cubic triniobium aluminide (space group Pm-3n), isolated 0.64 nm thick (110) slab, 7-atomic-layer slab, both surfaces Nb-terminated, unrelaxed spacing of 0.92 Å to the subsurface Al layer, T = 300 K, transport along [1-10]
functional: PBEsol on rescaled r2SCAN geometries
remark: not checked against measurements
ballistic conductance per width (Fermi level shifted by -0.2 eV): 5.81 G₀/nm
ballistic conductance per width (Fermi level shifted by -0.1 eV): 4.73 G₀/nm
ballistic conductance per width (Fermi level shifted by +0.1 eV): 3.39 G₀/nm
ballistic conductance per width (Fermi level shifted by +0.2 eV): 3.83 G₀/nm

OsSi (space group Pm-3m), free-standing 0.73 nm thick (100) film, 5 atomic layers, both faces Si-terminated, 300 K, current along [010]
functional: PBEsol on rescaled r2SCAN geometries
remark: not checked against measurements; a lower magnetic state may have been missed; functionals differ widely on its moments
ballistic conductance per width (Fermi level shifted by -0.2 eV): 10.1 G₀/nm
ballistic conductance per width (Fermi level shifted by -0.1 eV): 10.2 G₀/nm
ballistic conductance per width (Fermi level shifted by +0.1 eV): 7.72 G₀/nm
ballistic conductance per width (Fermi level shifted by +0.2 eV): 8.10 G₀/nm

tetragonal tungsten disilicide (space group I4/mmm), isolated 3.12 nm thick (001) slab, 24-atomic-layer slab, both surfaces Si-terminated, unrelaxed spacing of 1.29 Å to the subsurface W layer, T = 300 K, transport along [110]
functional: PBEsol on rescaled r2SCAN geometries
remark: not checked against measurements
ballistic conductance per width (Fermi level shifted by -0.2 eV): 11.5 G₀/nm
ballistic conductance per width (Fermi level shifted by -0.1 eV): 9.71 G₀/nm
ballistic conductance per width (Fermi level shifted by +0.1 eV): 9.85 G₀/nm
ballistic conductance per width (Fermi level shifted by +0.2 eV): 11.8 G₀/nm